DFT results

Compound  Symmetry  System  Theory  Remark  E_form [eV]
CdPb2S4Sn  Pmm2  neutral antisite Sn on the Pb sublattice (site 1 of 2), 32-atom cell, from the pure elements  r2SCAN+rVV10+SOC  doubtful: it includes the strain energy of another functional's geometry  0.24
Ge2PSc6Te3  C2/m  neutral vacant Sc site (site 1 of 2), 36-atom cell, from the pure elements  r2SCAN+SOC  doubtful: it includes the strain energy of another functional's geometry  3.58
BiPt2Te3  P-3m1  neutral antisite Te on the Bi sublattice, 36-atom cell, from the pure elements  GGA-PBEsol  -  -0.32
HfSnS2Te2  P-3m1  neutral Te vacancy, 24-atom cell, from the pure elements  r2SCAN+D3(BJ)  -  3.29
CuPd6Pt  P4/mmm  neutral vacant Cu site, 32-atom cell, from the pure elements  GGA-PBEsol  -  1.65
Rh3Pt  P63/mmc  neutral Rh vacancy, 24-atom cell, Pt-rich  r²SCAN  -  1.03
Mo5Nb2Ta  I4/mmm  neutral antisite Mo on the Nb sublattice, 32-atom cell, from the pure elements  GGA-PBEsol  -  0.15
N8Ti7Zr  Cmmm  neutral vacant Ti site (site 2 of 4), 32-atom cell, from the pure elements  r²SCAN  -  3.74
Ga40GeMo8  R-3  neutral vacant Ga site (site 7 of 8), 49-atom cell, from the pure elements  r²SCAN  -  1.07
Y2AuZn  P4/mmm  neutral Y-on-Zn antisite, 32-atom cell, from the pure elements  PET-OMat-S (machine-learned potential)  -  1.96
MnFe5Co6  Immm  neutral B interstitial, 24-atom cell, from the pure elements  r²SCAN  -  2.12
AlAsGaSb  P-4m2  neutral vacant Al site (next to 4 Sb), 32-atom cell, from the pure elements  r2SCAN+D3(BJ)-ATM  doubtful  2.56
CoMgRuV  F-43m  neutral vacant Mg site, 32-atom cell, from the pure elements  BLYP  doubtful: it includes the strain energy of another functional's geometry  1.11
Cs3O5Re  Cmcm  neutral vacant O site (site 1 of 3), 36-atom cell, from the pure elements  GGA-PBEsol  -  3.42
Ir2Zn2Ga  P4/mbm  neutral Ir-on-Ga antisite, 30-atom cell, from the pure elements  r2SCAN+SOC  doubtful: it includes the strain energy of another functional's geometry  2.07
Co2Ti13  P-1  neutral vacant Ti site (site 2 of 7), 30-atom cell, Ti-rich  r2SCAN+rVV10  -  1.34
NTiZr2  Immm  neutral interstitial H atom, 36-atom cell, from the pure elements  r²SCAN  -  -0.78
Cl6Fr2InLi  Fm-3m  neutral interstitial Kr atom, 40-atom cell, from the pure elements  r²SCAN  -  2.82
CaIrSn3  I4mm  neutral H interstitial, 25-atom cell, from the pure elements  HSE  doubtful: it includes the strain energy of another functional's geometry  -0.11
Ag3KNa2P2  R-3m  neutral antisite Na on the K sublattice, 32-atom cell, from the pure elements  vdW-DF3-opt2  doubtful: it includes the strain energy of another functional's geometry  0.56
Cd5S3Se3Zn  R3  neutral vacant Cd site (site 1 of 3), 24-atom cell, from the pure elements  WC  doubtful: it includes the strain energy of another functional's geometry  3.35
InScYZn  F-43m  neutral vacant In site, 32-atom cell, from the pure elements  HSE  doubtful: it includes the strain energy of another functional's geometry  1.87
CsF6KSe  P312  neutral Cs interstitial, 27-atom cell, from the pure elements  AM05  -  -1.06
PdPt6Sn  P4/mmm  neutral vacant Pd site, 32-atom cell, from the pure elements  rev-vdW-DF2  doubtful: it includes the strain energy of another functional's geometry  0.82